{"formula": "Ba₂ZnF₆", "sg": "I4/m, No. 87", "xc": "HSE", "calculated Eg^dir [eV]": 7.65, "mass per unit volume [g/cc]": 5.17}
{"formula": "YPd₂Be₅", "sg": "R3̄m, No. 166", "xc": "a learned potential, on a structure that the potential relaxed and DFT didn't", "volume of the MLFF-optimized structure without DFT optimization [Å³/atom]": 11.91, "energy of formation ΔEf from a machine-learned interatomic potential at the geometry optimized with that potential rather than DFT [eV atom⁻¹]": -0.389, "MLP-predicted formation energy with respect to competing phases for a structure relaxed by the MLP only, without DFT [meV atom⁻¹]": 92}